First-principles data

Crystal; Case; Functional; on-site force constant of Cr along the softest direction [eV/Å²]; Intermediate principal on-site spring constant k_mid of chromium [eV/Å²]; Cr self-force constant along the stiffest principal axis [eV/Å²]
wurtzite ZnO; Cr replacing Zn, q = +2, spin state 2S = 2; HSE06; 27.9; 30.4; 30.4